## monoclinic CuCrP2S6 (Cc, no. 9)
DFT-PBE results
formation energy: -0.36 eV/atom

## monoclinic AgIn3Sb2Te2 (Cm, no. 8)
DFT-HSE06 results
theoretical E_gap: 0.15 eV